## CH3CHCH2/Mo5Si3(110) (Si-terminated)
optB88-vdW//rev-vdW-DF2 results
remark: the same calculation in rev-vdW-DF2 missed its lab check
adsorption energy (negative if bound): -1.39 eV
formation energy (against CH4(g) and H2(g)): 1.41 eV

## SiH2I2 on a free-standing WSe2 monolayer, 0.66 intact molecules per nm²
HSE06-D3//r2SCAN+rVV10 results
remark: not checked against measurements
adsorption energy (negative if bound): -0.85 eV

## IrF6 adsorbed on Ir(111) precovered with 7.8 O per nm², 1.03 nm² cell
RPBE//rev-vdW-DF2 results
remark: the same calculation in rev-vdW-DF2 missed its lab check on clean surfaces
adsorption energy (negative if bound): -0.27 eV
change in adsorption energy from the clean surface (positive if weaker): 0.94 eV

## Mo(CO)6 adsorbed on a free monolayer of MoS2, with one top S in 16 missing, coverage 0.72 per nm², intact
HSE06-D3//r2SCAN+rVV10 results
remark: not checked against measurements; at best metastable, as a reacted form is lower in r2SCAN+rVV10
adsorption energy (negative if bound): -0.69 eV

## Ta(NtBu)(NEt2)3 adsorbed on fluorinated rutile TiO2(110), with 5.2 terminal F and 5.2 bridging F per nm², 0.65 intact molecules per nm²
r2SCAN+rVV10 results
remark: not checked against measurements; the gap nearly closes, so it's sensitive to the cell and method; depends on the slab's thickness; the surface is metastable, as it has a lower form
adsorption energy (negative if bound): -2.05 eV

## SiH2(NHtBu)2 adsorbed on bare hexagonal La2O3(0001), 0.83 intact molecules per nm²
ωB97M-V//r2SCAN+rVV10 results
remark: not checked against measurements
adsorption energy (negative if bound): -1.84 eV

## Ti(N(CH3)2)2Cl2 adsorbed on Al-terminated γ-TiAl(110) precovered with 17.5 Al per nm², surface cell area 1.37 nm²
r2SCAN+rVV10//rev-vdW-DF2 results
remark: the same calculation in rev-vdW-DF2 missed its lab check on clean surfaces; the energy of spin polarization is rev-vdW-DF2's; the slab's lower magnetic state isn't used
adsorption energy (negative if bound): -1.87 eV
change in adsorption energy from the clean surface (positive if weaker): 0.64 eV

## Mo(CH2CHCH2)4 on Mo(110) with 11.4 preadsorbed H atoms per nm², surface cell area 1.75 nm²
RPBE//rev-vdW-DF2 results
remark: the same calculation in rev-vdW-DF2 missed its lab check on clean surfaces
adsorption energy (negative if bound): 0.75 eV
change in adsorption energy from the clean surface (positive if weaker): 1.02 eV

## CH3N(CH3)CH2C(CH3)O on dmap-precovered Al/Ni-terminated NiAl(110) (2.4 dmap/nm²), 1.64 nm² cell, dmap: 1-dimethylamino-2-propoxide
RPBE//rev-vdW-DF2 results
remark: the same calculation in rev-vdW-DF2 missed its lab check on clean surfaces; the layer has a lower arrangement that the search missed
adsorption energy (negative if bound): 0.04 eV

## Mo(CO)6 on the Si-terminated tetragonal MoSi2(112) surface at an initial Cl coverage of 6.1 atoms/nm², surface cell area 1.65 nm²
r2SCAN+rVV10//rev-vdW-DF2 results
remark: the same calculation in rev-vdW-DF2 missed its lab check on clean surfaces; the surface itself rearranges; the search may have missed a lower arrangement of the layer; may include a further rebuilding of the surface
adsorption energy (negative if bound): -0.59 eV

## N2 + clean bixbyite In2O3(111) system, 0.56 intact molecules per nm²
r2SCAN+rVV10 results
adsorption energy (negative if bound): -0.24 eV

## CH3CHCH2 adsorbed on Al/Cu-terminated η2-CuAl(001) (axes b < c < a)
rev-vdW-DF2 results
remark: this method missed its lab check
adsorption energy (negative if bound): -1.27 eV
formation energy (against CH4(g) and H2(g)): 1.56 eV

## GeH4 adsorbed on bare GaN(10-10), coverage 1.01 per nm², intact
HSE06-D3//r2SCAN+rVV10 results
remark: not checked against measurements; at best metastable, as a reacted form is lower in r2SCAN+rVV10
adsorption energy (negative if bound): -0.58 eV

## Ti(OiPr)4 adsorbed on hydroxylated rutile SnO2(110), with 4.7 terminal OH and 4.7 bridging OH per nm², coverage 0.58 per nm², intact
r2SCAN+rVV10 results
remark: not checked against measurements; depends on the slab's thickness; at best metastable, as a reacted form is lower in r2SCAN+rVV10
adsorption energy (negative if bound): -1.57 eV

## HCl on IrSi(011) (axes b < a < c), Si termination, precovered with 12.7 F per nm², surface cell area 1.57 nm²
rev-vdW-DF2 results
remark: this method missed its lab check on clean surfaces; the surface itself rearranges; the layer rearranges into a lower form than its reference; the layer has a lower arrangement that the search missed; the search may have missed a lower arrangement of the layer; may include a further rebuilding of the surface; the layer is metastable
adsorption energy (negative if bound): -0.14 eV
change in adsorption energy from the clean surface (positive if weaker): 0.20 eV

## GaEt3 adsorbed on bare Cu2O(111), 0.81 intact molecules per nm²
r2SCAN+rVV10 results
remark: not checked against measurements; partly dissociated, with a bond stretched by over 18%; at best metastable, as a reacted form is lower in r2SCAN+rVV10
adsorption energy (negative if bound): -2.05 eV